Computed values

- GeSi2 (P3m1, No. 156), under uniaxial strain of +1% in the [0001] direction: Tersoff (force field) E(ε) − E(0) 1.065 meV atom⁻¹, σ (uniaxial, tension positive) 1.635 GPa
- Co3Fe (C2/m), +1.2% biaxial strain in the (001) plane: SevenNet-0 (machine-learned potential) E(ε) − E(0) 1.475 meV atom⁻¹, direction-averaged in-plane stress σip (positive for tension) 1.720 GPa
- zinc-blende AlP (F-43m), -1% biaxial strain in the (110) plane: GFN1-xTB (tight binding) E(ε) − E(0) 1.918 meV atom⁻¹, direction-averaged in-plane stress σip (positive for tension) -1.454 GPa
- VMg4N4 (P-43m, No. 215), biaxial ε∥ = +1.2%, (001) plane: MACE-MPA-0 (machine-learned potential) E(ε) − E(0) 3.022 meV atom⁻¹, direction-averaged in-plane stress σip (positive for tension) 3.229 GPa
- Ni4Co3Ge4 (P3m1, No. 156), biaxial ε∥ = -0.5%, (11-20) plane: PET-OMat-S (machine-learned potential) E(ε) − E(0) 0.448 meV atom⁻¹, direction-averaged in-plane stress σip (positive for tension) -1.160 GPa
- cubic SrTiO3 (Pm-3m), +1.5% biaxial strain in the (001) plane, other dimensions held: rigid-ion Morse (force field) E(ε) − E(0) 6.115 meV atom⁻¹, direction-averaged in-plane stress σip (positive for tension) 5.193 GPa
- CaCH2O3Cl (C2/m), -1% biaxial strain in the (001) plane: PET-OMat-S+D3(BJ) (machine-learned potential) E(ε) − E(0) 1.081 meV atom⁻¹, direction-averaged in-plane stress σip (positive for tension) -1.492 GPa
- Ni4Ti3 (R-3, No. 148), shear strain of +1.12% between the [11-20] and [1-100] directions: MEAM (force field) E(ε) − E(0) 0.247 meV atom⁻¹, shear stress component 0.563 GPa
- ZnBaCO3F2 (P63/m, No. 176), biaxial ε∥ = -1.5%, (10-10) plane: GGA-PBEsol E(ε) − E(0) 2.323 meV atom⁻¹, direction-averaged in-plane stress σip (positive for tension) -1.739 GPa
- zinc-blende mercury selenide, biaxial ε∥ = +2.4%, (111) plane: PET-MAD-S 1.6 (machine-learned potential) E(ε) − E(0) 8.421 meV atom⁻¹, direction-averaged in-plane stress σip (positive for tension) 1.877 GPa
- Ta2LiKO6 (R3, No. 146), ε_biax = +1.5% in the (0001) plane, all other strains zero: r²SCAN E(ε) − E(0) 3.156 meV atom⁻¹, direction-averaged in-plane stress σip (positive for tension) 3.256 GPa
- 3R-copper indium oxide, biaxial ε∥ = -0.5%, (10-10) plane: GGA-PBEsol E(ε) − E(0) 0.758 meV atom⁻¹, direction-averaged in-plane stress σip (positive for tension) -1.380 GPa